Relaxed structures from a DFT study of Mn on Si's site at the Frank partial of interstitial type in Si (Fd-3m)

They can include metastable forms and reference structures, such as a clean host or a free molecule. Learned potentials proposed many of the starting structures, and made any amorphous part.

The defect in the dipole's cell (MnSi623, net moment 3 μB), relaxed in r2SCAN:
624
Lattice="20.0514 -20.3168 -0.0005 20.2121 20.3168 -0.0013 0 0 15.3992" pbc="T T T"
Si 25.359 -12.389 0.023
Si 18.648 -9.759 0.018
Si 20.898 -9.012 0.049
Si 14.13 -6.778 0.04
Si 25.553 6.784 0.039
Si 18.796 9.02 0.039
Si 25.565 9.177 -0.001
Si 21.042 9.771 0.017
Si 14.339 12.403 0.02
Si 25.373 -10.046 0.066
Si 27.66 -9.517 0.108
Si 27.656 -7.135 0.122
Si 20.921 -6.661 0.084
Si 29.92 -6.552 0.133
Si 23.201 -5.972 0.105
Si 16.366 -5.907 0.068
Si 23.243 -3.596 0.143
Si 16.382 -3.526 0.119
Si 11.797 -2.814 0.118
Si 18.66 -2.745 0.132
Si 21.032 2.746 0.129
Si 27.891 2.824 0.118
Si 23.309 3.528 0.117
Si 16.451 3.6 0.141
Si 23.32 5.909 0.065
Si 16.494 5.977 0.101
Si 9.78 6.562 0.134
Si 18.771 6.668 0.079
Si 12.044 7.144 0.121
Si 12.05 9.527 0.106
Si 14.33 10.058 0.06
Si 29.938 -4.154 0.177
Si 25.53 -2.886 0.169
Si 18.709 -0.372 0.194
Si 20.983 0.374 0.194
Si 14.165 2.891 0.169
Si 9.759 4.165 0.178
Si 25.518 -0.464 0.28
Si 14.176 0.468 0.281
Si 11.914 -0.297 0.425
Si 27.778 0.306 0.424
Si 8.301 -1.339 1.47
Si 31.391 1.351 1.47
Si 6.013 -1.134 1.596
Si 33.678 1.149 1.594
Si 19.75 -19.14 1.748
Si 35.849 -1.941 1.736
Si 33.738 -1.112 1.652
Si 5.955 1.127 1.654
Si 3.846 1.959 1.737
Si 37.814 1.984 1.728
Si 22.09 18.352 1.73
Si 19.944 19.164 1.747
Si 17.56 -15.992 1.833
Si 6.384 -4.767 1.838
Si 8.502 -3.635 1.837
Si 31.185 3.647 1.836
Si 33.303 4.78 1.836
Si 22.131 16.011 1.833
Si 24.119 -16.058 1.869
Si 19.755 -15.199 1.851
Si 13.072 -13.211 1.863
Si 26.445 -13.25 1.946
Si 19.752 -12.868 1.895
Si 15.256 -12.234 1.883
Si 21.987 -12.141 1.924
Si 15.263 -9.878 1.923
Si 10.78 -9.578 1.874
Si 10.847 -7.198 1.883
Si 33.333 -4.728 1.895
Si 35.628 -4.241 1.867
Si 6.364 4.742 1.898
Si 28.827 7.207 1.881
Si 22.188 9.03 1.945
Si 28.865 9.586 1.88
Si 24.414 9.888 1.922
Si 17.706 12.156 1.918
Si 24.426 12.246 1.884
Si 19.939 12.887 1.896
Si 26.609 13.223 1.863
Si 13.255 13.263 1.944
Si 19.937 15.219 1.852
Si 28.752 -10.438 2.03
Si 22.003 -9.807 1.979
Si 24.285 -9.182 1.995
Si 17.496 -9.023 1.953
Si 31.004 -7.488 2.042
Si 24.308 -6.819 2.027
Si 17.517 -6.663 1.993
Si 12.971 -6.034 1.966
Si 19.78 -5.889 2.015
Si 12.964 -3.598 2.033
Si 24.463 2.746 2.049
Si 26.722 3.606 2.033
Si 19.911 5.89 2.007
Si 26.709 6.043 1.967
Si 13.109 6.207 2.049
Si 22.172 6.667 1.987
Si 15.389 6.826 2.023
Si 8.698 7.499 2.043
Si 15.413 9.191 1.987
Si 17.686 9.82 1.961
Si 10.965 10.448 2.03
Si 26.588 -6.2 2.05
Si 26.624 -3.792 2.085
Si 19.812 -3.525 2.054
Si 28.902 -3.147 2.136
Si 22.099 -2.792 2.071
Si 15.227 -2.746 2.052
Si 22.123 -0.415 2.126
Si 17.57 0.414 2.128
Si 17.593 2.792 2.07
Si 10.793 3.156 2.137
Si 19.88 3.526 2.05
Si 13.072 3.799 2.084
Si 15.304 -0.348 2.179
Si 24.388 0.349 2.177
Si 28.814 -0.708 2.424
Si 10.878 0.718 2.426
Si 8.827 -0.069 3.333
Si 30.865 0.08 3.333
Si 5.036 -1.924 3.543
Si 34.654 1.94 3.541
Si 32.539 -1.583 3.572
Si 2.882 -1.154 3.645
Si 36.81 1.177 3.644
Si 7.155 1.597 3.573
Si 20.761 -18.333 3.678
Si 36.847 -1.137 3.66
Si 2.846 1.16 3.662
Si 18.932 18.36 3.677
Si 20.832 -15.988 3.774
Si 23.051 -15.258 3.797
Si 16.462 -15.227 3.762
Si 16.421 -12.906 3.805
Si 23.082 -12.945 3.845
Si 18.635 -12.098 3.822
Si 11.912 -10.24 3.798
Si 14.056 -9.169 3.821
Si 9.701 -6.543 3.799
Si 5.181 -4.214 3.754
Si 9.725 -4.152 3.785
Si 32.251 -3.869 3.817
Si 7.447 3.883 3.82
Si 29.959 4.161 3.783
Si 34.506 4.229 3.752
Si 29.974 6.551 3.797
Si 32.105 7.713 3.787
Si 25.57 9.177 3.85
Si 27.728 10.246 3.811
Si 21.049 12.113 3.824
Si 27.778 12.611 3.792
Si 23.26 12.921 3.806
Si 16.616 12.962 3.84
Si 23.225 15.243 3.764
Si 16.646 15.276 3.795
Si 18.861 16.017 3.772
Si 25.364 -12.389 3.872
Si 25.398 -10.047 3.904
Si 18.635 -9.762 3.894
Si 27.677 -9.517 3.949
Si 20.892 -9.015 3.918
Si 14.122 -6.779 3.889
Si 20.92 -6.666 3.938
Si 16.365 -5.917 3.925
Si 23.321 5.909 3.916
Si 18.771 6.668 3.929
Si 25.554 6.784 3.889
Si 18.796 9.02 3.889
Si 21.043 9.771 3.867
Si 14.325 10.058 3.909
Si 14.338 12.403 3.87
Si 27.66 -7.134 3.971
Si 29.922 -6.551 3.982
Si 23.201 -5.975 3.957
Si 29.939 -4.153 4.026
Si 23.243 -3.599 3.994
Si 16.381 -3.531 3.973
Si 25.529 -2.887 4.019
Si 11.797 -2.815 3.968
Si 18.66 -2.752 3.986
Si 18.709 -0.377 4.046
Si 20.983 0.372 4.044
Si 21.032 2.745 3.979
Si 27.89 2.823 3.967
Si 14.165 2.892 4.019
Si 23.309 3.528 3.967
Si 16.451 3.601 3.991
Si 9.759 4.165 4.027
Si 16.494 5.978 3.951
Si 9.78 6.563 3.983
Si 12.043 7.144 3.97
Si 12.043 9.527 3.953
Si 25.518 -0.465 4.13
Si 14.175 0.469 4.13
Si 11.914 -0.297 4.275
Si 27.777 0.306 4.274
Si 8.301 -1.339 5.32
Si 31.39 1.35 5.32
Si 6.014 -1.134 5.446
Si 33.678 1.15 5.444
Si 33.738 -1.112 5.502
Si 5.956 1.127 5.504
Si 19.75 -19.139 5.598
Si 35.848 -1.94 5.586
Si 3.847 1.96 5.587
Si 37.816 1.99 5.579
Si 22.09 18.354 5.58
Si 19.944 19.165 5.597
Si 24.121 -16.057 5.719
Si 17.561 -15.982 5.684
Si 19.755 -15.185 5.706
Si 13.06 -13.216 5.71
Si 19.757 -12.844 5.746
Si 15.235 -12.239 5.726
Si 15.179 -9.885 5.741
Si 10.788 -9.579 5.734
Si 10.846 -7.199 5.734
Si 6.384 -4.768 5.688
Si 33.333 -4.728 5.745
Si 35.628 -4.241 5.717
Si 8.502 -3.635 5.687
Si 31.181 3.645 5.686
Si 6.365 4.743 5.748
Si 33.297 4.777 5.685
Si 28.829 7.207 5.733
Si 28.87 9.587 5.736
Si 24.427 12.246 5.735
Si 19.939 12.886 5.745
Si 26.609 13.223 5.713
Si 19.937 15.218 5.701
Si 22.131 16.011 5.683
Si 26.447 -13.249 5.796
Si 21.999 -12.132 5.773
Si 22.058 -9.8 5.818
Si 24.324 -9.181 5.827
Si 17.373 -9.068 5.785
Si 12.968 -6.035 5.817
Si 26.71 6.043 5.818
Si 22.173 6.667 5.837
Si 22.189 9.03 5.795
Si 15.411 9.191 5.836
Si 17.684 9.82 5.811
Si 24.416 9.888 5.772
Si 17.705 12.156 5.768
Si 13.255 13.263 5.794
Si 28.75 -10.437 5.882
Si 31.004 -7.488 5.892
Si 24.316 -6.817 5.876
Si 17.513 -6.694 5.855
Si 26.594 -6.197 5.899
Si 19.781 -5.913 5.875
Si 26.628 -3.789 5.934
Si 12.963 -3.598 5.883
Si 19.81 -3.542 5.907
Si 22.098 -2.797 5.923
Si 15.225 -2.742 5.9
Si 24.463 2.745 5.899
Si 17.593 2.793 5.919
Si 19.88 3.526 5.9
Si 26.722 3.605 5.883
Si 13.071 3.799 5.934
Si 19.912 5.891 5.857
Si 13.109 6.208 5.899
Si 15.388 6.827 5.872
Si 8.699 7.5 5.893
Si 10.963 10.448 5.882
Si 28.905 -3.144 5.985
Si 22.122 -0.419 5.976
Si 15.303 -0.346 6.028
Si 24.388 0.348 6.027
Si 17.569 0.416 5.976
Si 10.793 3.157 5.987
Si 28.815 -0.706 6.274
Si 10.878 0.718 6.275
Si 8.827 -0.069 7.183
Si 30.865 0.081 7.183
Si 5.036 -1.924 7.393
Si 32.539 -1.583 7.422
Si 7.156 1.598 7.423
Si 34.654 1.943 7.39
Si 20.761 -18.33 7.526
Si 2.882 -1.153 7.495
Si 36.847 -1.135 7.509
Si 2.846 1.161 7.511
Si 36.81 1.179 7.493
Si 18.932 18.36 7.526
Si 20.834 -15.985 7.622
Si 23.053 -15.256 7.647
Si 16.459 -15.217 7.611
Si 16.414 -12.888 7.648
Si 5.181 -4.214 7.603
Si 9.725 -4.152 7.636
Si 29.96 4.163 7.635
Si 34.504 4.233 7.601
Si 29.977 6.553 7.649
Si 32.109 7.715 7.641
Si 27.778 12.611 7.643
Si 23.225 15.244 7.613
Si 16.646 15.276 7.645
Si 18.861 16.017 7.622
Si 23.086 -12.943 7.694
Si 25.367 -12.388 7.723
Si 18.615 -12.061 7.658
Si 11.926 -10.238 7.664
Mn 18.718 -9.646 7.685
Si 14.078 -9.167 7.696
Si 14.121 -6.777 7.74
Si 9.7 -6.543 7.65
Si 32.251 -3.869 7.667
Si 7.447 3.883 7.67
Si 25.555 6.784 7.74
Si 18.796 9.02 7.738
Si 25.57 9.177 7.701
Si 21.043 9.771 7.716
Si 27.728 10.246 7.664
Si 21.049 12.112 7.674
Si 14.338 12.403 7.72
Si 23.26 12.921 7.656
Si 16.616 12.962 7.69
Si 25.392 -10.045 7.764
Si 27.672 -9.517 7.805
Si 21.033 -9.031 7.788
Si 27.66 -7.133 7.821
Si 20.95 -6.679 7.788
Si 29.923 -6.551 7.832
Si 23.216 -5.962 7.805
Si 16.358 -5.906 7.766
Si 23.255 -3.589 7.843
Si 16.378 -3.526 7.818
Si 11.797 -2.814 7.819
Si 18.659 -2.749 7.831
Si 21.032 2.745 7.828
Si 27.892 2.826 7.818
Si 23.309 3.528 7.817
Si 16.45 3.601 7.841
Si 23.322 5.909 7.765
Si 16.493 5.978 7.8
Si 9.78 6.563 7.833
Si 18.771 6.668 7.779
Si 12.043 7.144 7.82
Si 12.042 9.527 7.804
Si 14.325 10.058 7.759
Si 29.939 -4.153 7.876
Si 25.538 -2.878 7.869
Si 18.709 -0.375 7.893
Si 20.983 0.372 7.893
Si 14.164 2.892 7.868
Si 9.759 4.166 7.878
Si 25.522 -0.459 7.979
Si 14.174 0.47 7.98
Si 11.914 -0.297 8.125
Si 27.781 0.31 8.124
Si 8.301 -1.339 9.17
Si 31.391 1.352 9.17
Si 6.014 -1.134 9.295
Si 33.679 1.151 9.293
Si 19.749 -19.137 9.445
Si 35.849 -1.94 9.434
Si 33.739 -1.111 9.351
Si 5.956 1.127 9.353
Si 3.847 1.96 9.437
Si 37.816 1.994 9.426
Si 22.089 18.354 9.429
Si 19.943 19.166 9.446
Si 17.562 -15.977 9.528
Si 19.753 -15.171 9.541
Si 6.384 -4.767 9.538
Si 8.502 -3.635 9.537
Si 31.184 3.647 9.536
Si 33.3 4.78 9.536
Si 22.13 16.012 9.532
Si 24.121 -16.057 9.569
Si 13.068 -13.212 9.564
Si 26.448 -13.249 9.647
Si 19.754 -12.825 9.579
Si 15.247 -12.235 9.584
Si 22.003 -12.131 9.621
Si 15.225 -9.88 9.621
Si 10.789 -9.578 9.59
Si 10.847 -7.199 9.586
Si 33.333 -4.727 9.596
Si 35.628 -4.24 9.566
Si 6.366 4.743 9.599
Si 28.83 7.208 9.585
Si 22.189 9.03 9.645
Si 28.871 9.587 9.589
Si 24.416 9.888 9.622
Si 17.705 12.156 9.618
Si 24.427 12.246 9.584
Si 19.938 12.887 9.595
Si 26.609 13.223 9.564
Si 13.255 13.263 9.644
Si 19.937 15.219 9.551
Si 28.75 -10.437 9.736
Si 22.099 -9.801 9.7
Si 24.352 -9.179 9.718
Si 17.431 -9.029 9.652
Si 31.004 -7.487 9.742
Si 24.322 -6.815 9.727
Si 17.52 -6.666 9.677
Si 12.968 -6.034 9.668
Si 19.789 -5.897 9.703
Si 12.963 -3.597 9.734
Si 19.814 -3.531 9.749
Si 15.225 -2.741 9.75
Si 24.464 2.746 9.749
Si 19.88 3.526 9.749
Si 26.723 3.606 9.733
Si 19.912 5.891 9.707
Si 26.71 6.044 9.668
Si 13.108 6.208 9.749
Si 22.173 6.668 9.687
Si 15.388 6.827 9.722
Si 8.7 7.5 9.744
Si 15.41 9.191 9.686
Si 17.684 9.82 9.66
Si 10.963 10.448 9.733
Si 26.598 -6.194 9.751
Si 26.63 -3.787 9.784
Si 28.907 -3.143 9.836
Si 22.102 -2.792 9.769
Si 22.123 -0.415 9.825
Si 17.569 0.416 9.825
Si 17.593 2.794 9.768
Si 10.793 3.157 9.837
Si 13.071 3.8 9.784
Si 15.303 -0.345 9.878
Si 24.389 0.35 9.877
Si 28.817 -0.705 10.123
Si 10.878 0.718 10.126
Si 8.827 -0.069 11.032
Si 30.866 0.083 11.033
Si 5.035 -1.923 11.242
Si 34.655 1.942 11.241
Si 32.539 -1.582 11.271
Si 2.881 -1.152 11.344
Si 36.811 1.179 11.34
Si 7.155 1.598 11.273
Si 20.76 -18.327 11.372
Si 36.847 -1.135 11.357
Si 2.844 1.163 11.361
Si 18.932 18.36 11.375
Si 20.83 -15.981 11.465
Si 23.052 -15.258 11.497
Si 16.464 -15.223 11.462
Si 16.426 -12.902 11.501
Si 23.084 -12.946 11.543
Si 18.64 -12.093 11.52
Si 11.931 -10.238 11.517
Si 18.653 -9.756 11.541
Si 9.701 -6.543 11.501
Si 5.18 -4.213 11.453
Si 9.725 -4.152 11.486
Si 32.251 -3.868 11.517
Si 7.447 3.883 11.52
Si 29.961 4.162 11.485
Si 34.508 4.232 11.45
Si 29.978 6.552 11.5
Si 32.111 7.715 11.493
Si 27.729 10.247 11.515
Si 21.048 12.113 11.523
Si 27.778 12.611 11.493
Si 23.26 12.922 11.505
Si 16.616 12.962 11.54
Si 23.225 15.244 11.463
Si 16.646 15.276 11.494
Si 18.861 16.017 11.471
Si 25.366 -12.389 11.574
Si 25.414 -10.047 11.634
Si 14.087 -9.168 11.557
Si 20.909 -9.01 11.585
Si 14.127 -6.777 11.588
Si 20.926 -6.661 11.631
Si 16.365 -5.907 11.615
Si 23.322 5.91 11.615
Si 16.493 5.978 11.65
Si 18.771 6.668 11.628
Si 25.554 6.785 11.59
Si 18.795 9.02 11.588
Si 25.57 9.178 11.551
Si 21.042 9.771 11.565
Si 14.325 10.058 11.609
Si 14.338 12.403 11.57
Si 27.688 -9.517 11.669
Si 27.662 -7.133 11.673
Si 29.924 -6.55 11.683
Si 23.206 -5.971 11.652
Si 29.94 -4.152 11.726
Si 23.246 -3.595 11.692
Si 16.382 -3.524 11.666
Si 25.532 -2.885 11.718
Si 11.797 -2.814 11.669
Si 18.661 -2.746 11.678
Si 18.709 -0.373 11.742
Si 20.984 0.374 11.742
Si 21.032 2.746 11.678
Si 27.891 2.824 11.668
Si 14.165 2.892 11.718
Si 23.309 3.529 11.667
Si 16.45 3.601 11.69
Si 9.759 4.166 11.728
Si 9.78 6.563 11.684
Si 12.043 7.144 11.671
Si 12.042 9.527 11.655
Si 25.519 -0.463 11.829
Si 14.175 0.47 11.83
Si 11.914 -0.297 11.975
Si 27.779 0.307 11.974
Si 8.301 -1.339 13.019
Si 31.392 1.353 13.02
Si 6.014 -1.134 13.145
Si 33.679 1.15 13.144
Si 33.739 -1.111 13.201
Si 5.955 1.127 13.203
Si 19.75 -19.137 13.294
Si 35.849 -1.94 13.283
Si 3.846 1.959 13.287
Si 37.814 1.985 13.278
Si 22.09 18.353 13.279
Si 19.944 19.166 13.294
Si 24.119 -16.059 13.42
Si 17.56 -15.99 13.381
Si 19.755 -15.196 13.4
Si 13.075 -13.209 13.412
Si 19.753 -12.865 13.442
Si 15.259 -12.233 13.432
Si 10.792 -9.578 13.442
Si 10.849 -7.198 13.435
Si 6.383 -4.767 13.387
Si 33.334 -4.727 13.446
Si 35.628 -4.24 13.416
Si 8.501 -3.635 13.387
Si 31.186 3.648 13.386
Si 6.364 4.741 13.449
Si 33.304 4.782 13.385
Si 28.83 7.208 13.434
Si 28.872 9.587 13.439
Si 24.426 12.246 13.434
Si 19.938 12.887 13.445
Si 26.608 13.224 13.413
Si 19.937 15.218 13.401
Si 22.131 16.011 13.382
Si 26.446 -13.25 13.498
Si 21.99 -12.141 13.469
Si 15.269 -9.877 13.464
Si 22.011 -9.806 13.516
Si 24.291 -9.181 13.541
Si 17.501 -9.02 13.486
Si 17.519 -6.661 13.535
Si 12.973 -6.035 13.518
Si 26.71 6.043 13.518
Si 22.171 6.668 13.536
Si 22.187 9.03 13.494
Si 15.412 9.19 13.535
Si 17.685 9.82 13.51
Si 24.412 9.888 13.471
Si 17.705 12.156 13.468
Si 13.256 13.263 13.495
Si 28.757 -10.438 13.593
Si 31.005 -7.488 13.593
Si 24.31 -6.818 13.576
Si 26.591 -6.199 13.6
Si 19.783 -5.886 13.559
Si 26.625 -3.791 13.634
Si 12.965 -3.598 13.583
Si 19.813 -3.522 13.601
Si 22.101 -2.79 13.619
Si 15.227 -2.743 13.6
Si 24.463 2.746 13.599
Si 17.593 2.794 13.618
Si 19.88 3.526 13.599
Si 26.723 3.606 13.583
Si 13.072 3.799 13.634
Si 19.911 5.891 13.556
Si 13.109 6.207 13.599
Si 15.389 6.826 13.572
Si 8.699 7.499 13.595
Si 10.968 10.448 13.588
Si 28.903 -3.146 13.686
Si 22.124 -0.414 13.675
Si 15.304 -0.346 13.727
Si 17.57 0.416 13.675
Si 24.389 0.35 13.727
Si 10.793 3.156 13.687
Si 28.815 -0.707 13.973
Si 10.878 0.718 13.975
Si 8.826 -0.069 14.882
Si 30.865 0.082 14.882
Si 5.037 -1.925 15.092
Si 32.538 -1.583 15.121
Si 7.155 1.597 15.123
Si 34.655 1.941 15.091
Si 20.761 -18.337 15.226
Si 2.882 -1.155 15.195
Si 36.847 -1.139 15.209
Si 2.846 1.158 15.211
Si 36.81 1.174 15.192
Si 18.933 18.361 15.225
Si 20.832 -15.995 15.32
Si 23.049 -15.258 15.347
Si 16.464 -15.226 15.312
Si 9.7 -6.541 15.349
Si 5.181 -4.215 15.303
Si 9.724 -4.151 15.334
Si 29.962 4.163 15.334
Si 34.508 4.23 15.301
Si 29.98 6.553 15.348
Si 32.115 7.715 15.34
Si 27.777 12.612 15.341
Si 23.225 15.243 15.313
Si 16.647 15.277 15.344
Si 18.862 16.018 15.321
Si 16.427 -12.905 15.354
Si 23.078 -12.944 15.393
Si 18.64 -12.098 15.372
Si 11.946 -10.237 15.362
Si 14.112 -9.17 15.396
Si 32.249 -3.869 15.367
Si 7.447 3.882 15.37
Si 27.721 10.247 15.359
Si 21.048 12.113 15.374
Si 23.26 12.921 15.355
Si 16.617 12.963 15.39
